We ran rev-vdW-DF2 on one more CH3 adsorbate on a Ru(0001) slab preloaded with 6.9 CH3 per nm² (slab area 1.02 × 10⁻¹⁴ cm² per cell) and found that its nearest-neighbour C_ads–Ru_surf distance is 2.30 Å and its C–H bond distance in the adsorbate is 1.12 Å.
When the Σ11 (110) twist grain boundary in bcc Ta is calculated with DFT (PBEsol) (remark: not checked against measurements; the work of separation may be too high), the separation energy is 4.51 J m-2.
We ran transition-state theory on r2SCAN+rVV10 (no better than guessing on published processes) on the initial uptake of tetrakis(ethylmethylamido)hafnium with no inhibitor on wurtzite CoO(0001) with 5.7 bridging OH per nm² (a model of cobalt's native oxide) versus amorphous SiO2 with 4.1 OH per nm² (precursor partial pressure 10 Pa) (remark: this method missed its lab check on sticking probabilities; first steps on ideal surfaces, not a film's selectivity; one patch of a glass that a learned potential made; the slab has a lower form; this approach missed its lab check on selectivity; uptake on SiO2 may be too high) and found that its log10 of the uptake rate on oxidised Co over that on SiO2 at 150 °C is 0.0, its log10 of the uptake rate on oxidised Co over that on SiO2 at 250 °C is 0.0 and its log10 of the uptake rate on oxidised Co over that on SiO2 at 350 °C is 0.0.
We ran PBE0-D3(BJ)//ωB97X-D3(BJ) on the loss of CF3 from Al(CF3)Cl2 to give AlCl2 in the gas phase (remark: not checked against measurements) and found that its bond cleavage energy at 0 K is 3.03 eV.
When a vacuum-separated ZrO2 (010) slab containing 2 cation planes and constructed from the antipolar orthorhombic structure (space group Pbca) (indices based on a 10.1 × 5.3 × 5.1 Å unit cell, bare surfaces) is calculated with r2SCAN+rVV10 (remark: this method missed its lab check; the film left that phase as it relaxed, and what it became depends on the search), the interlayer relaxation between cation layers 1 and 2 relative to the bulk (numbered from the surface, averaged over both faces) is -11.4 %.
When the reaction SnCl4(g) → SnCl3* + Cl* (dissociative adsorption; SnCl3 goes to the Ge atom and Cl to the Si atom) at the two atoms of one dimer (bare Si and bare Ge) on Si(001)-(2×1):H surface, apart from the reacting sites (slab model with a 2.36 nm² lateral cell) is calculated with rev-vdW-DF2//r2SCAN+rVV10 (remark: not checked against measurements), the energy of the product relative to the separated reactants is -2.96 eV.
When gaseous AuMe(CNMe) (name: methyl(methyl isocyanide)gold) is calculated with ωB97X-D3(BJ), the shortest centre–ligand Au–C bond distance is 1.989 Å, the maximum centre-to-ligand Au–C distance is 2.054 Å and the angle between two Au–C bonds is 180 °.
When the etch step (*O)Si(OH)3 + H2O(g) + H2O(g) → *OH + H2O(g) + Si(OH)4(g) (H2O breaking the last Si-O back bond, with a second H2O as the proton's relay; once the site has reacted with 2 H2O) on a-SiO2 (4.1 OH/nm²) (Si site with initial Si-O bond lengths of 1.61, 1.61, 1.63 and 1.65 Å, cleavage of the 1.63 Å bond, 1.45 nm² surface cell) is calculated with rev-vdW-DF2//r2SCAN+rVV10 (remark: r2SCAN+rVV10 missed its lab check on barriers; a higher saddle may lie on the way; one patch of a glass that a learned potential made; one site of one small amorphous model; the surface is metastable, as it has a lower form), the E_act (adsorbed reactants → TS) is 1.51 eV, the ΔE‡ measured from the separated reactants is 0.18 eV, the energy barrier for the back reaction from the adsorbed product complex is 1.04 eV and the overall reaction barrier, taken as the greatest climb from any state to a later one on the energy profile including desorption is 1.97 eV.
When the etch step (*Si)(*SiH)2Si(OH) + H2O(g) + NH3(g) → (*Si)(*SiH)Si(OH)2 + *SiH2 + NH3(g) (H2O breaking the Si-Si chain bond, with NH3 as the proton's relay) on Si(110), with one H on each top Si atom (1.25 nm² cell) is calculated with r2SCAN+rVV10, the dipole change Δμ per cell along the outward surface normal (TS minus starting surface) is 0.52 e Å, the Hirshfeld charge on the reacting O atom at the transition state is -0.30 e, the Hirshfeld charge on the reacting N atom at the transition state is -0.17 e and the Δμ⊥ per cell (outward positive, post-step minus pre-step surface, any gas product gone) is 0.19 e Å.
When gadolinium-doped Hf0.5Zr0.5O2 in the polar Pca2_1 phase, Gd on 12.5% of cation sites with compensating V_O on 3.12% of O sites (coherently strained (111) film, 0% biaxial, disorder represented by one Hf14Zr14Gd4O62 quasirandom cell, single ferroelectric domain, 1-axis long, 3-axis parallel to the fluorite-referenced polarization) is calculated with r2SCAN+rVV10 (remark: not checked against measurements), the C11 is 330 GPa, the C22 is 375 GPa, the C33 is 378 GPa, the C23 is 131 GPa, the C13 is 115 GPa and the C12 is 143 GPa.
When an intermediate of the gas-phase ligand exchange Sc(MeCp)3 + AlH3 → ScH(MeCp)2 + AlH2(MeCp) (2S+1 = 1, both reactant-side and product-side bonds present) is calculated with ωB97X-D3(BJ), the r(Al–C) for the bond made in the reaction is 2.11 Å and the aluminum-carbon bond order from Mayer analysis for the bond that the reaction forms is 0.82.
When Ga on the Hf site in monoclinic HfZrO4 (space group Pc, no. 7) (M_tot = 1 μ_B at q = -2, M_tot = 0 μ_B at q = -3) is calculated with HSE06 + one-dimensional multiphonon theory (remark: one charge is never the lowest (negative U); the same atoms are lower as another defect; such values missed their lab check badly, and real capture can be far faster), the electron-capture cross section of the -2 charge state at 300 K, direct multiphonon process is 7.1e-20 cm², the electron-capture cross section of the -2 charge state at 150 K, direct multiphonon process is 1.3e-21 cm², the electron-capture cross section of the -2 charge state at 450 K, direct multiphonon process is 5.3e-19 cm², the nonradiative electron capture coefficient at 300 K, direct multiphonon emission, for a center initially in charge state -2 is 6.1e-13 cm³/s and the local Arrhenius activation energy of the electron-capture cross-section σn at about 300 K, trap charge -2 before capture is 0.14 eV.
We ran hybrid DFT (HSE06) on a vacancy of W in free-standing monolayer WSSe (Janus 2H) (remark: a charge is only barely stable) and found that its most positive thermodynamically stable charge is 1 e and its smallest stable q (signed) is -2 e.
We ran DFT (r2SCAN) on Ag on the Hf site in m-HfO2 (M_tot = 1 μ_B at q = 0, M_tot = 0 μ_B at q = -1) (remark: one charge is never the lowest (negative U); this method missed its lab check) and found that its (1−/0) level relative to the valence band maximum is 0.40 eV and its (1−/0) level's depth below the conduction band minimum is 4.18 eV.
We ran DFT (r2SCAN) on the Cu(111)/bcc Ta(110) CSL heterointerface containing Hf (solute coverage 1 atom per 0.78 nm², 14:10 coincidence cell, 10.2° rotation, Ta strained 3.1% and -2.7%) (remark: not checked against measurements; an idealized interface, with no sites tried inside the Ta; the conductor would break within itself first) and found that its solute segregation energy from a bulk Cu substitutional site to the Ta fracture surface (negative = favourable) is 0.61 eV.
When Mo on the Al site in zinc-blende AlAs (defect density 1e20 cm-3, +1 charge state, 2 unpaired spins, electron-phonon scattering not included) is calculated with r2SCAN + T-matrix and Boltzmann transport (remark: this method missed its lab check on dopants that give free carriers; the defect's scattering is probably a little low; leaves out scattering by the defect's spin or reorientation), the κL (300 K, defect IFC perturbation only) is 63.0 W m⁻¹ K⁻¹.